Computed values

An O atom (in C5CrO5; bonded to C; O-C 1.15 Å) of the adsorbed product of the step Cr(CO)6 → Cr(CO)5* + CO on hydroxylated monoclinic HfO$_2$ ($\bar{1}$11) facet with 2.3 terminal OH and 2.3 μ-OH groups per nm² (adsorbed at a surface density of 0.76 × 10¹⁴ per cm²) was studied in HSE06 ΔSCF on r2SCAN+rVV10 geometries (remark: not checked against measurements; the product may have lower forms; less sure, as electrons probably drifted into a level that the hole pulls down), where its O 1s binding energy shift relative to O bonded to C in gas-phase Cr(CO)$_6$ equals -1.76 eV.

An O atom (neighbours In at 2.06 Å (which has 4 O), In at 2.09 Å (5 O), In at 2.10 Å (6 O); 2.94 Å from the defect) at an O vacancy with one H 2.6 Å away (charge -1; as H on metal; the missing O was bonded to 4 In; the metals nearest to the vacant site are In at 1.8 Å, In at 2.1 Å, In at 2.3 Å, In at 3.0 Å and In at 3.9 Å) in amorphous In2O3 was studied in LAK ΔSCF on r2SCAN geometries (remark: not checked against measurements; a learned potential made the glass; it may ionize in a larger cell; metals trap two of the electrons, and in HSE06 such forms are almost never as stable as charge +1; without the cell's charged background, about 0.2 eV higher per unit of positive charge), where its ΔBE(O 1s) relative to the O mean in the defect-free film equals -0.15 eV.

An O atom (bonded to 3 Zr at 2.03 to 2.22 Å; 1.6 Å from the defect's centre; 1.9 Å into the amorphous ZrO2 from the interface) at an O vacancy (charge +2; 2.8 Å into the amorphous ZrO2 from the interface) in a stack of a-ZrO$_2$-coated a-SiO$_2$ was studied in r2SCAN ΔSCF on HSE06 geometries (remark: atoms' shifts narrowly missed their lab check; one small model of the interface; includes a wider rearrangement of the stack; atoms move off their sites), where its O 1s BE shift vs. the same atom without the defect equals 0.39 eV.

Within PBEsol ΔSCF on HSE06+D3(BJ) geometries, an O atom (bonded to 2 Hf at 1.93 to 1.96 Å with an angle of 139°; 3.7 Å from the defect's centre; 6.6 Å into the amorphous HfO2 from the other interface) at an O vacancy (charge 0; 6.2 Å into the amorphous HfO2 from the interface) in a stack of a-HfO$_2$ on monolayer WS$_2$ (remark: atoms' shifts narrowly missed their lab check; one small model of the interface) is found to have an O 1s BE shift (reference: mean peak position inside the amorphous HfO$_2$, defect absent) of -0.58 eV, an initial-state contribution to the O 1s core-level shift relative to the mean line position inside defect-free amorphous HfO$_2$ of -0.52 eV and an O 1s CLS, screening part (ref. mean line inside defect-free a-HfO$_2$) of -0.06 eV.